First-principles data

hydroxylated monoclinic HfO2(-111), with 2.3 terminal OH and 2.3 bridging OH per nm², surface Hf atom (bonded to 6 O, and to C of the adsorbate; 1.6 Å below the adsorbate-free surface's top heavy atom) beside intact adsorbed AlEt3, coverage 0.76 per nm² | PBEsol ΔSCF on r2SCAN+rVV10 geometries (remark: its lab check passed, but had no case like this; a bond of the surface opens; less sure for a transition metal in a compound) | Hf 4f7/2 CLS relative to the substrate component 0.00 eV
NH2- and NH-covered beta-phase Si3N4(10-10) (4.5 and 4.5 per nm², respectively), Hf atom (in Cl3Hf; bonded to 3 Cl, and to 2 N of the surface) of the adsorbed product of the step N-H* + HfCl4 → N-HfCl3* + HCl, coverage 0.76 per nm² | r2SCAN ΔSCF on r2SCAN+rVV10 geometries (remark: not checked against measurements; the product may have lower forms; less sure, as electrons probably drifted into a level that the hole pulls down; less sure for a transition metal in a compound) | Hf 4f7/2 BE shift from Hf with 4 bonded Cl neighbors in HfCl4 vapor -3.11 eV | screening term in ΔEB(Hf 4f7/2) relative to Hf bound to 4 Cl in HfCl4(g) -1.19 eV
clean surface of InGaZnO4 in the amorphous phase, Hf atom (bonded to 4 Cl, and to 2 O of the surface) of intact adsorbed HfCl4, coverage 0.86 per nm² | PBEsol ΔSCF on r2SCAN+rVV10 geometries (remark: not checked against measurements; one small patch, and a learned potential made the glass; less sure for a transition metal in a compound) | Hf 4f7/2 BE shift from Hf with 4 bonded Cl neighbors in HfCl4 vapor -1.23 eV
(0001)-oriented crystalline SiO2 (α-quartz) with 9.7 geminal surface hydroxyls per nm², Hf atom (bonded to 4 I, and to O of the surface) of intact adsorbed HfI4, coverage 0.70 per nm² | r2SCAN ΔSCF on r2SCAN+rVV10 geometries (remark: not checked against measurements; less sure for a transition metal in a compound) | Hf 4f7/2 BE shift from Hf with 4 bonded I neighbors in HfI4 vapor -0.69 eV | Hf 4f7/2 initial-state shift vs. Hf bound to 4 I in HfI4(g) -0.06 eV | screening term in ΔEB(Hf 4f7/2) relative to Hf bound to 4 I in HfI4(g) -0.63 eV
clean α-Al2O3(0001) slab, Hf atom (in HfI3; bonded to 3 I, and to 3 O of the surface) of reacted HfI4 (split into HfI3 (on Al and O) and I (on Al)), coverage 0.73 per nm² | HSE06 ΔSCF on r2SCAN+rVV10 geometries (remark: not checked against measurements; other products may be lower; less sure, as electrons probably drifted into a level that the hole pulls down; less sure for a transition metal in a compound) | Hf 4f7/2 BE shift from Hf with 4 bonded I neighbors in HfI4 vapor -0.46 eV
Si(111) with OH chemisorbed on all top-layer Si atoms, one per atom, Hf atom (in Cl3Hf; bonded to 3 Cl, and to 3 O of the surface) of the adsorbed product of the step O-H* + HfCl4 → O-HfCl3* + HCl, coverage 0.87 per nm² | PBEsol ΔSCF on r2SCAN+rVV10 geometries (remark: not checked against measurements; an idealized termination; the product may have lower forms; less sure, as electrons probably drifted into a level that the hole pulls down; less sure for a transition metal in a compound) | Hf 4f7/2 BE shift from Hf with 4 bonded Cl neighbors in HfCl4 vapor -2.95 eV
bare Cu2O (111) substrate, Hf atom (in Cl3Hf; bonded to 3 Cl, and to 2 O of the surface) of the adsorbed product of the step HfCl4 → HfCl3* + Cl*, coverage 0.81 per nm² | r2SCAN ΔSCF on r2SCAN+rVV10 geometries (remark: not checked against measurements; another termination may be more stable; the surface is metastable, as it has a lower form; the product may have lower forms; less sure, as electrons probably drifted into a level that the hole pulls down; less sure for a transition metal in a compound) | Hf 4f7/2 BE shift from Hf with 4 bonded Cl neighbors in HfCl4 vapor -2.80 eV | screening term in ΔEB(Hf 4f7/2) relative to Hf bound to 4 Cl in HfCl4(g) -2.05 eV
pristine Cu(111), Hf atom (bonded to 2 Cl and 10 C) of intact adsorbed HfCp2Cl2, coverage 1.14 per nm² | PBEsol ΔSCF on r2SCAN+rVV10 geometries (remark: not checked against measurements; a charge-transfer final state, so the main line may lie higher; less sure for a transition metal in a compound) | core-level Hf 4f7/2 binding-energy shift (relative to Hf bonded to 2 Cl and 10 C in gaseous HfCp2Cl2, after adding the adsorbate-free surface's work function) -0.99 eV
Ir(111), with a quarter layer of O in fcc hollows (2×2), Hf atom (bonded to 4 N, and to O and Ir of the surface) of intact adsorbed Hf(NMe2)4, coverage 0.98 per nm² | PBEsol ΔSCF on r2SCAN+rVV10 geometries (remark: not checked against measurements; less sure for a transition metal in a compound) | core-level Hf 4f7/2 binding-energy shift (relative to Hf bonded to 4 N in gaseous Hf(NMe2)4, after adding the adsorbate-free surface's work function) 0.81 eV